| Compound | System | Theory | E_vac − E_VBM [eV] |
|---|---|---|---|
| chalcopyrite-type CuPN₂ | (1 1 0) face, t_film = 4.6 Å | PBE+D3(BJ) | 5.5 |